Relaxed structures from a DFT study of Si on Al's site near the interface of amorphous Al2O3 on amorphous InGaZnO4

They can include metastable forms and reference structures, such as a clean host or a free molecule. Learned potentials proposed many of the starting structures, and made any amorphous part.

A periodic cell (Al103Ga40In40O316SiZn40, charge +1), relaxed in HSE06:
540
Lattice="11 11 0 -11 11 0 0 0 25.6374" pbc="T T T"
O -3.422 9.448 0.21
O 7.528 9.383 0.182
O 0.262 9.899 0.211
O 0.263 20.901 0.218
Ga -2.68 3.758 0.303
Ga -2.663 14.748 0.3
In 2.6 3.972 0.474
In 2.593 14.939 0.486
O -5.296 7.181 0.646
O 5.789 7.319 0.598
Zn -4.084 11.202 0.662
Zn 6.969 11.255 0.701
Zn -7.466 11.543 0.671
Zn 3.555 11.548 0.678
In -1.594 9.062 1.041
In -1.572 20.044 1.046
O -2.016 5.328 1.086
In -0.044 6.13 1.145
In -7.42 7.513 1.058
In 3.563 7.56 1.074
O 1.392 7.712 1.101
O -5.179 14.215 1.146
Ga -5.282 16.274 1.054
O -1.987 16.32 1.086
Ga 5.687 16.299 1.072
O 1.38 18.706 1.105
O 3.886 5.463 1.178
O 5.833 14.207 1.172
In -0.021 17.113 1.168
O 3.835 16.392 1.274
O -1.898 2.684 1.603
Zn 0.014 2.885 1.607
O -7.668 9.803 1.576
O 3.342 9.802 1.588
O -7.942 13.227 1.623
O 3.064 13.204 1.646
O -1.903 13.672 1.607
Zn 0.008 13.863 1.621
O 0.391 0.948 1.707
O 0.395 11.93 1.718
Zn -9.543 9.646 1.819
Zn 1.454 9.673 1.812
O 0.954 4.476 2.161
O 0.939 15.449 2.186
O -5.202 11.282 2.309
O 5.818 11.277 2.325
O 8.764 10.579 2.372
O -1.334 7.527 2.514
O -2.202 10.556 2.464
O -1.361 18.532 2.525
Ga -5.191 13.102 2.552
Ga 5.806 13.104 2.576
O -4.619 16.578 2.816
O -4.624 5.554 2.858
Zn -2.559 5.805 2.944
Zn -2.549 16.796 2.935
Ga 10.336 11.287 3.04
O -6.715 7.694 3.065
O 4.313 7.689 3.056
Ga -0.638 11.277 3.079
Ga -8.159 13.025 3.424
Ga 2.845 13.017 3.445
Zn -2.141 2.863 3.511
O 0.411 9.716 3.483
In -6.741 9.871 3.461
In 4.266 9.873 3.477
Zn -2.141 13.849 3.517
O 0.372 20.72 3.465
O 1.084 6.713 3.688
O 1.053 17.702 3.682
O -3.833 13.042 3.791
O 7.178 13.041 3.799
Ga -0.241 7.965 3.941
O -6.398 13.663 3.865
O 4.602 13.655 3.891
Ga 1.359 4.87 3.957
Zn -5.981 15.671 3.977
Zn 4.997 15.671 3.993
Ga 1.354 15.86 3.972
Ga -0.26 18.965 3.951
In -3.624 10.902 4.121
In 7.369 10.915 4.13
O -8.112 11.345 4.1
O 2.897 11.337 4.119
O 1.624 3.002 4.348
O -1.686 4.548 4.263
Zn 2.901 7.103 4.268
In -4.992 7.325 4.28
In 6.017 7.331 4.301
O -1.698 15.544 4.258
Zn 2.873 18.108 4.255
O -0.907 1.433 4.449
O -4.981 9.383 4.394
O 6.027 9.383 4.402
O 1.64 13.996 4.378
O 3.226 5.166 4.539
O -0.886 12.446 4.471
O 3.208 16.175 4.566
O -3.111 6.892 4.992
Zn -9.411 10.184 5.011
Zn 1.608 10.168 5.036
O -3.109 17.894 5.002
O -8.051 8.828 5.107
O 2.98 8.822 5.115
O -2.254 10.067 5.487
O 8.749 10.065 5.465
Ga -5.304 13.401 5.498
Ga 5.681 13.402 5.528
O -4.815 15.199 5.505
O 6.171 15.196 5.531
Zn 0.126 2.972 5.672
O -0.374 8.11 5.731
Zn 0.127 13.961 5.687
O -0.381 19.111 5.74
O 0.874 4.924 5.876
O -4.432 11.873 5.924
O 6.551 11.869 5.931
O 0.855 15.917 5.885
In -2.754 4.999 5.954
In -2.749 15.998 5.956
O -5.954 6.841 6.113
O 5.04 6.837 6.12
In 2.793 4.042 6.37
In 2.779 15.044 6.39
In -1.236 11.539 6.473
In 9.762 11.541 6.464
In -2.35 8.225 6.554
O -6.867 13.327 6.573
O 4.119 13.322 6.597
In -2.352 19.232 6.568
Zn 0.282 6.55 6.721
O -10.189 10.741 6.709
O 0.821 10.741 6.724
Zn 0.275 17.546 6.729
In -7.145 8.302 6.917
In 3.862 8.304 6.94
O -1.278 2.602 7.007
O -1.286 13.601 7.017
Zn -8.264 11.947 7.109
Zn 2.719 11.947 7.14
O 1.489 2.545 7.181
O 1.478 13.547 7.204
O -6.855 10.398 7.276
O 4.139 10.4 7.301
Zn -5.367 5.409 7.388
O -1.607 6.31 7.357
Zn -5.368 16.409 7.395
O -1.615 17.309 7.365
O 1.731 7.712 7.613
O 1.726 18.707 7.605
In -4.63 10.816 7.656
In 6.366 10.825 7.674
O -3.568 4.44 7.787
O -3.94 8.813 7.795
O 7.052 8.816 7.799
O -3.581 15.44 7.78
Ga 0.821 9.324 7.934
Ga 0.815 20.321 7.916
O 3.991 4.498 7.993
O 3.993 15.501 8.003
O -2.562 11.421 8.135
O 8.442 11.422 8.133
In -2.918 13.556 8.494
In 8.094 13.56 8.504
O -4.919 12.889 8.646
O 6.086 12.893 8.648
Ga -6.584 13.725 8.557
Ga 4.416 13.725 8.565
O -0.865 9.068 8.659
O -0.869 20.065 8.65
In 0.254 3.022 8.818
In 0.244 14.025 8.84
Zn -2.434 5.516 9.009
O -6.804 8.334 9.009
O 4.198 8.336 9.03
Zn -2.454 16.516 9.012
O -7.663 12.174 9.105
O 3.334 12.176 9.133
Ga -7.112 10.229 9.17
Ga 3.886 10.231 9.196
O -5.086 6.122 9.277
O 5.915 6.12 9.284
O -9.022 9.78 9.341
O 1.976 9.78 9.363
O -0.024 1.095 9.544
O -1.552 3.792 9.622
Zn 2.255 7.603 9.586
In -4.706 8.147 9.636
In 6.296 8.147 9.648
O -0.028 12.096 9.566
O -1.578 14.786 9.62
Zn 2.262 18.615 9.575
O -5.298 10.382 9.763
O 5.706 10.388 9.779
O 1.672 3.905 10.018
In -1.628 10.913 9.964
In 9.376 10.924 9.974
O 1.687 14.912 10.007
O -2.669 7.06 10.222
Ga -1.012 7.909 10.158
Zn -9.324 11.517 10.15
Zn 1.669 11.512 10.183
O -2.67 18.06 10.225
Ga -1.012 18.911 10.153
Ga 4.704 5.302 10.386
O 0.489 6.929 10.398
O -6.482 14.444 10.369
O 4.528 14.444 10.372
Ga 4.705 16.303 10.377
O 0.496 17.94 10.394
Zn -4.862 12.226 10.549
Zn 6.148 12.242 10.556
O -2.91 12.479 10.584
O 8.1 12.501 10.578
O 3.223 6.441 10.774
O 3.222 17.443 10.766
Ga 2.871 3.031 11.192
Ga 2.877 14.031 11.184
O -1.249 9.38 11.315
O -1.251 20.378 11.314
In 1.197 5.332 11.61
In 1.232 16.356 11.596
In -1.805 2.84 11.739
O -8.815 12.425 11.723
O 2.18 12.44 11.744
In -1.831 13.832 11.724
O -7.619 9.365 11.869
O 3.379 9.38 11.872
O -5.553 5.943 12.032
O 5.448 5.942 12.04
Zn -3.454 6.27 11.971
Ga -6.77 7.529 11.993
Ga 4.223 7.53 11.995
O -5.106 8.497 11.955
O 5.89 8.495 11.955
Zn -3.455 17.272 11.977
O -5.726 12.216 12.243
O 5.265 12.222 12.24
O -0.073 14.727 12.174
O -0.057 3.703 12.254
O -2.883 4.514 12.398
Zn -6.014 10.336 12.437
Zn 4.993 10.339 12.429
O -2.875 15.518 12.409
O 2.85 4.274 12.513
O 2.856 15.277 12.502
O -0.864 1.098 12.803
O -0.847 12.148 12.833
Ga 0.959 1.273 13.077
Ga -1.206 8.929 13.111
Ga 0.975 12.309 13.118
Ga -1.205 19.933 13.114
O -2.703 7.752 13.21
O -2.705 18.756 13.213
O 0.549 8.286 13.441
Ga -8.717 9.106 13.351
Ga 2.286 9.13 13.359
Zn 4.356 15.91 13.449
O 0.544 19.262 13.436
Zn 4.358 4.903 13.45
O 3.27 7.368 13.531
O 3.272 18.349 13.527
O 0.607 5.614 13.656
Ga -5.051 13.04 13.704
Ga 5.94 13.043 13.702
O 0.621 16.592 13.669
Ga -4.311 8.436 13.768
Ga 6.685 8.435 13.77
O -3.198 13.198 13.807
O 7.791 13.185 13.788
O -9.466 10.748 13.93
Al 0 14.996 13.924
Al 0.059 3.998 14.037
O 1.537 10.774 13.952
O -5.12 14.841 14.026
O 5.878 14.845 14.025
Al -3.239 4.058 14.064
O -4.751 10.184 14.084
O 6.242 10.183 14.083
Al -3.239 15.067 14.075
O 1.028 2.555 14.342
O 1.023 13.638 14.358
O -1.516 9.932 14.595
O 9.49 9.929 14.606
Al 0.658 6.982 14.664
Al 0.658 17.968 14.669
O -1.545 3.825 14.845
In -1.694 12.057 14.809
In 9.306 12.06 14.796
O -1.523 14.877 14.852
O -3.52 5.575 15.048
O -7.889 9.226 15.122
O 3.103 9.235 15.134
O -3.531 16.58 15.054
O -5.248 7.605 15.227
O 5.748 7.61 15.231
Al -7.345 7.505 15.341
Al 3.649 7.51 15.341
O 4.135 5.701 15.361
O -5.671 12.449 15.384
O 5.316 12.451 15.382
O 4.142 16.699 15.365
O -0.794 7.236 15.611
O -0.793 18.225 15.616
Al -9.049 10.435 15.671
Al 1.946 10.444 15.693
Al -4.807 10.928 15.684
Al 6.182 10.931 15.68
Al -5.157 5.681 15.833
O 1.982 6.773 15.763
Al -5.166 16.685 15.842
O 1.985 17.765 15.765
O 3.085 3.405 15.856
O 3.075 14.41 15.873
Al 1.415 2.528 16.094
Al 2.463 5.05 16.106
Al -2.353 6.488 16.066
Al -1.17 8.971 16.054
Al 1.393 13.543 16.125
Al 2.486 16.058 16.14
Al -2.353 17.48 16.07
Al -1.162 19.962 16.063
O 0.681 4.268 16.15
O -3.168 11.3 16.236
O 7.822 11.313 16.225
O -8.752 11.999 16.32
O 2.234 12.015 16.33
O -2.804 8.242 16.376
O 8.198 8.237 16.381
O 0.455 9.671 16.396
O -0.473 12.884 16.418
Al -6.394 13.756 16.427
Al 4.599 13.758 16.431
O 0.703 15.272 16.391
O 0.472 20.654 16.385
O -0.463 1.873 16.452
Al -1.159 3.577 16.665
Al -1.154 14.578 16.686
O -5.459 9.751 16.806
O 5.535 9.753 16.808
O -5.246 15.097 16.789
O 5.758 15.092 16.784
Al -4.485 8.213 16.937
Al 6.515 8.215 16.936
O -2.062 5.14 17.206
O -2.92 13.797 17.236
O 8.089 13.806 17.242
O -2.076 16.135 17.217
O -7.025 7.673 17.304
O 3.962 7.67 17.301
O -4.337 6.385 17.368
O -4.349 17.39 17.374
Al -3.706 4.316 17.624
Al -3.709 15.304 17.631
O -8.268 10.163 17.705
O 2.719 10.169 17.705
Al 4.184 9.316 17.846
Al -3.087 12.147 17.785
Al 7.906 12.154 17.774
O 2.537 5.215 17.875
Al -6.801 9.318 17.853
O -6.698 12.924 17.939
O 4.296 12.926 17.943
O 2.593 16.228 17.903
O 1.542 2.57 18.076
Al 0.97 9.582 18.107
O 1.528 13.542 18.125
Al 0.989 20.573 18.095
Al -8.361 12.051 18.152
Al 2.631 12.054 18.167
Al 2.733 6.882 18.336
Al 2.758 17.892 18.358
O -0.676 3.507 18.504
O -0.714 14.487 18.54
Al 1.126 15.325 18.512
Al -0.106 1.789 18.65
Al 1.148 4.308 18.615
O 1.376 7.95 18.581
O -0.81 9.085 18.589
O 1.384 18.944 18.587
O -0.805 20.083 18.568
O -4.264 8.488 18.722
O 6.73 8.489 18.721
O -4.503 11.536 18.66
O 6.491 11.541 18.654
Al -0.105 12.796 18.736
O -10.135 11.197 18.841
O -1.664 11.811 18.77
O 9.331 11.811 18.75
O 0.118 5.747 18.894
O 0.863 11.189 18.883
O 0.1 16.75 18.874
Al -3.794 6.777 19.149
Al -3.796 17.777 19.146
Al -1.54 5.043 19.21
Al -1.543 16.04 19.222
O -3.539 4.735 19.335
O -2.059 6.824 19.338
Al -0.309 7.432 19.284
O -3.545 15.732 19.342
O -2.065 17.826 19.347
Al -0.309 18.43 19.279
Al -5.879 12.503 19.478
Al 5.119 12.508 19.479
O -6.444 9.35 19.638
O 4.555 9.352 19.634
Al 9.493 10.302 19.646
Al -1.509 10.3 19.67
Al -4.613 9.965 19.795
Al 6.384 9.974 19.772
O 3.47 6.747 19.945
O -7.659 11.878 19.895
O 3.351 11.878 19.904
O 3.475 17.756 19.969
O 1.877 4.249 20.337
O 1.849 15.261 20.315
O -5.041 6.387 20.363
O 5.959 6.389 20.364
O 0.453 1.911 20.456
O -3.002 10.17 20.513
O 7.997 10.166 20.485
O 0.44 12.893 20.517
O -5.023 13.803 20.467
O 5.986 13.8 20.463
Al -6.145 7.765 20.748
Al 4.856 7.769 20.722
Al -10.027 11.196 20.721
Al 0.974 11.178 20.759
Al -4.846 15.623 20.787
Al 6.152 15.623 20.785
O -1.23 4.701 20.942
O 2.08 9.746 20.877
O -8.941 9.752 20.856
Al -7.249 10.457 20.947
O 5.58 11.349 20.89
O -5.425 11.352 20.889
Al 2.954 5.475 21.044
O 0.108 7.461 21.01
Al 3.767 10.463 20.953
O -1.239 15.709 20.958
Al 2.938 16.465 21.037
O 0.097 18.47 21.009
O -0.56 10.355 21.111
O -0.564 21.376 21.089
Al 1.308 3.004 21.463
O -4.796 8.785 21.465
O 6.202 8.782 21.471
Al 1.309 14.031 21.46
O 4.38 4.582 21.647
O 4.365 15.558 21.636
Al 0.064 5.767 21.803
Al 1.66 8.156 21.77
Al -4.406 12.656 21.812
Al 6.606 12.666 21.808
Al 0.05 16.78 21.811
Al 1.663 19.161 21.764
O 3.637 8.227 22.009
O -7.38 8.258 22.01
Al -3.402 9.613 22.135
Al 7.6 9.627 22.105
O 1.827 17.285 22.147
O 1.838 6.278 22.152
O -2.748 13.348 22.25
O -3.819 4.84 22.307
O 8.262 13.342 22.251
O -3.819 15.865 22.323
Al -2.129 4.2 22.387
Al -2.137 15.189 22.393
O -10 11.459 22.538
O 2.684 13.435 22.497
O -8.307 13.452 22.497
O 0.449 3.978 22.627
O 1.007 11.415 22.575
O 0.452 15.001 22.638
O -7.134 10.931 22.753
O 3.884 10.897 22.784
Al -0.397 10.214 22.889
Al 4.142 14.344 22.906
Al -6.852 14.358 22.905
Al -0.387 21.243 22.867
O -1.946 9.059 22.999
O 9.047 9.083 22.984
O -3.998 11.103 23.012
O 7.014 11.095 23.005
O -1.207 5.921 23.088
O -5.39 13.385 23.128
O 5.601 13.351 23.131
O -1.256 16.959 23.086
O 0.76 8.819 23.276
Al -8.53 11.85 23.3
Al 2.477 11.834 23.315
O 0.746 19.838 23.272
O -5.967 6.44 23.612
Al -6.852 7.904 23.628
Al 4.143 7.889 23.625
Al -4.423 5.742 23.712
O 5.034 6.439 23.664
Al -5.647 10.813 23.715
Al 5.385 10.861 23.724
Al -4.423 16.755 23.721
Al -1.703 18.492 23.748
Al -1.716 7.443 23.758
Al -2.316 12.706 23.859
Al 8.707 12.724 23.864
O -1.685 3.537 24.199
O -3.412 7.138 24.19
O -5.632 9.115 24.238
O -1.021 11.522 24.181
O 9.988 11.521 24.177
O -1.68 14.537 24.194
O -3.47 18.257 24.231
Al 0.105 3.927 24.315
O 5.459 9.086 24.265
Al 0.11 14.912 24.325
O -6.925 14.468 24.673
O 4.065 14.45 24.675
O 2.862 8.101 24.77
O 2.832 19.048 24.76
Al 1.043 8.39 25.006
O -8.859 11.526 24.957
O 2.154 11.527 24.976
Al -5.306 13.584 25.015
Al 5.721 13.635 25.026
Al 1.047 19.391 25.003
O -4.303 4.589 25.103
O -4.249 15.689 25.144
O 1.009 5.128 25.209
O -0.733 7.647 25.226
Al -4.441 8.198 25.18
Si 6.564 8.239 25.175
O -5.81 11.782 25.212
O 5.218 11.779 25.234
O 7.513 12.932 25.183
O -3.506 12.967 25.173
O 1.002 16.114 25.223
O -0.755 18.662 25.228
O 0.573 2.563 25.316
O 0.577 13.552 25.328
Al 0.433 0.738 25.479
Al 0.434 11.729 25.479
